DFT results

| Compound | Space group | System | Theory | Result |
|---|---|---|---|---|
| trigonal Pt1 Se4 Ti1 | P-3m1 | on the lattice of TiPtS4 | r2SCAN+D3(BJ) | mean distance to the nearest neighbour 2.488 Å; mean distance from the Se site to its 3 nearest neighbours 2.489 Å |
| rhombohedral Ge4 Pb1 | R-3m | on the lattice of SnGe4 | r2SCAN | mean distance to the nearest neighbour 2.492 Å; mean distance from the Pb site to its 4 nearest neighbours 2.818 Å |
| hexagonal Fe1 In1 | P6/mmm | spins up-up-down | PBEsol | mean distance to the nearest neighbour 2.631 Å |
| cubic cadmium chromium selenide | Fd-3m | on the lattice of CdCr2S4 | PBEsol | mean distance to the nearest neighbour 2.411 Å; mean distance from the Se site to its 4 nearest neighbours 2.416 Å |
| monoclinic Br1 Te1 | C2/m | +1.12% shear strain between [010] and [100] | r2SCAN+D3(BJ) | mean distance to the nearest neighbour 2.744 Å; shortest distance from Br to its first shell of neighbours 2.569 Å; longest distance from Br to its first shell of neighbours 2.940 Å |
| orthorhombic Al2 Mn3 Si1 | Cmmm | on the lattice of Mn3Al2Ge | PBEsol | mean distance to the nearest neighbour 2.558 Å; mean distance from the Si site to its 12 nearest neighbours 2.601 Å |
| rhombohedral Ag1 Al2 Cu3 Ir2 | R3m | on the lattice of Ni2AgCu3Al2 | r2SCAN | mean distance to the nearest neighbour 2.478 Å; mean distance from the Ir site to its first shell of neighbours 2.648 Å |
| rhombohedral Au1 Pd1 Sn6 | R-3 | on the lattice of NiAuSn6 | r2SCAN | mean distance to the nearest neighbour 2.653 Å; mean distance from the Pd site to its 6 nearest neighbours 2.639 Å |
| rhombohedral Mo1 S2 Se2 V1 | R3m | -2.4% biaxial strain in the (0001) plane, other dimensions held | r2SCAN+D3(BJ) | mean distance to the nearest neighbour 2.399 Å; shortest distance from S to its first shell of neighbours 2.324 Å; longest distance from S to its first shell of neighbours 2.387 Å |
| hexagonal Ge1 Ni1 Y1 | P63/mmc | on the lattice of LaNiGe | PBEsol | mean distance to the nearest neighbour 2.638 Å; mean distance from the Y site to its 12 nearest neighbours 3.171 Å |
| tetragonal Ba2 F2 Mg1 Se2 | P-4m2 | on the lattice of Ba2CdSe2F2 | r2SCAN | mean distance to the nearest neighbour 2.642 Å; mean distance from the Mg site to its 4 nearest neighbours 2.643 Å |
| BiOF | - | sheet | r2SCAN | mean distance to the nearest neighbour 2.415 Å; height between the outermost atoms 4.212 Å; lattice constant a 3.680 Å; mean distance from the F site to its 8 nearest neighbours 2.758 Å |
| monoclinic Mo1 Re1 Se6 Ta1 | Cm | +0.75% shear strain between [001] and [010] | r2SCAN+D3(BJ) | mean distance to the nearest neighbour 2.523 Å; shortest distance from Ta to its first shell of neighbours 2.554 Å; longest distance from Ta to its first shell of neighbours 2.576 Å |
| Ag3C | P6322 | on the lattice of Pd3C | r2SCAN | mean distance to the nearest neighbour 2.104 Å; mean distance from the Ag site to its 2 nearest neighbours 2.104 Å |
| monoclinic C10H4Cl2N4Se4 | P21/c | on the lattice of C10H4Cl2N4S4 | HSE06+D3 | mean distance to the nearest neighbour 1.353 Å; mean distance from the Se site to its first shell of neighbours 1.867 Å |
| tetragonal Co2 Pt1 Si2 Ti1 | P-4m2 | on the lattice of Co2PtNiSi2 | r2SCAN | mean distance to the nearest neighbour 2.305 Å; mean distance from the Ti site to its 4 nearest neighbours 2.368 Å |
| monoclinic Al1 Ga2 P3 | Cm | +2% biaxial strain in the (010) plane, other dimensions held | r2SCAN | mean distance to the nearest neighbour 2.385 Å; shortest distance from Al to its first shell of neighbours 2.382 Å; longest distance from Al to its first shell of neighbours 2.416 Å |
| tetragonal Ba3 Bi2 O7 | I4/mmm | +3% biaxial strain in the (001) plane, other dimensions held | r2SCAN | mean distance to the nearest neighbour 2.359 Å; shortest distance from Ba to its first shell of neighbours 2.567 Å; longest distance from Ba to its first shell of neighbours 3.189 Å |
| hexagonal Ga2 Gd1 | P6/mmm | +3% uniaxial strain along [1-100], other dimensions held | PBEsol | mean distance to the nearest neighbour 2.687 Å; shortest distance from Ga to its first shell of neighbours 2.446 Å; longest distance from Ga to its first shell of neighbours 2.472 Å |
| In4GaB2P7 | Imm2 | +3% biaxial strain in the (010) plane, other dimensions held | r2SCAN | mean distance to the nearest neighbour 2.294 Å; shortest distance from B to its first shell of neighbours 1.991 Å; longest distance from B to its first shell of neighbours 2.282 Å |
| tetragonal Cu1 Mo7 | I4/mmm | on the lattice of V7Cu | r2SCAN | mean distance to the nearest neighbour 2.561 Å; mean distance from the Mo site to its 8 nearest neighbours 2.570 Å |
| trigonal As1 Ca2 I1 | P3m1 | +2.25% shear strain between [0001] and [1-100] | r2SCAN | mean distance to the nearest neighbour 2.977 Å; shortest distance from I to its first shell of neighbours 3.149 Å; longest distance from I to its first shell of neighbours 3.298 Å |
| Rh2RuAl4 | R3m | +2% biaxial strain in the (0001) plane, other dimensions held | r2SCAN | mean distance to the nearest neighbour 2.557 Å; shortest distance from Al to its first shell of neighbours 2.549 Å; longest distance from Al to its first shell of neighbours 2.904 Å |
| trigonal Al1 As1 B1 N1 | P3m1 | on the lattice of AlBNP | r2SCAN | mean distance to the nearest neighbour 1.852 Å; mean distance from the As site to its first shell of neighbours 2.109 Å |
| trigonal ordered Mg0.375Zn0.625S0.75Se0.25 | P3m1 | on the lattice of Cd3Zn5S6Se2 | r2SCAN | mean distance to the nearest neighbour 2.415 Å; mean distance from the Mg site to its 4 nearest neighbours 2.493 Å |
| trigonal ordered Ge0.4Sn0.6S0.4Se1.6 | P3m1 | on the lattice of Zr2Sn3S2Se8 | r2SCAN+D3(BJ) | mean distance to the nearest neighbour 2.645 Å; mean distance from the Ge site to its 6 nearest neighbours 2.597 Å |
| C8H24In2N2 | P21/c | on the lattice of C8H24Al2N2 | HSE06+D3 | mean distance to the nearest neighbour 1.217 Å; mean distance from the In site to its 2 nearest neighbours 1.716 Å |
| InGaAl2P2SbAs | Cm | -3% biaxial strain in the (010) plane, other dimensions held | r2SCAN | mean distance to the nearest neighbour 2.418 Å; shortest distance from Ga to its first shell of neighbours 2.409 Å; longest distance from Ga to its first shell of neighbours 2.530 Å |
| tetragonal Cu1 Fe1 Pd2 | I4/mmm | spins 90° spiral | PBEsol | mean distance to the nearest neighbour 2.613 Å |
| trigonal Ge2 Se5 Sn4 Te1 | P3m1 | +4.5% shear strain between [1-100] and [11-20] | r2SCAN | mean distance to the nearest neighbour 2.790 Å; shortest distance from Te to its first shell of neighbours 2.816 Å; longest distance from Te to its first shell of neighbours 3.406 Å |
| trigonal Fe7 Pd3 | P3m1 | on the lattice of Fe7Co3 | r2SCAN | mean distance to the nearest neighbour 2.497 Å; mean distance from the Pd site to its 12 nearest neighbours 2.585 Å |
| monoclinic ordered Hf0.25Zr0.75S2 | C2/m | +3.6% shear strain between [010] and [100] | r2SCAN+D3(BJ) | mean distance to the nearest neighbour 2.546 Å; shortest distance from Hf to its first shell of neighbours 2.535 Å; longest distance from Hf to its first shell of neighbours 2.546 Å |